Computed values

compound	system	functional	remark	internuclear distance of the carbon-hydrogen bond [Å]	interatomic distance between bonded C atoms [Å]	height relative to the topmost heavy atom of the surface before adsorption [Å]
α-cristobalite SiO2(101) slab with single (Q3) silanols at a coverage of 4.9 nm⁻²	C atom (in C12H15HfO; bonded to 3 H and C; one of 2 alike) of the adsorbed product of the step O-Hf(MeCp)2(OMe)* + H2O + H2O → O-Hf(MeCp)2(OH)* + MeOH + H2O (earlier: Hf(MeCp)2Me(OMe) binds at O-H and loses Me as CH4), coverage 0.61 × 10¹⁴ cm⁻²	r2SCAN+rVV10	the product may have lower forms	1.09	1.49	2.7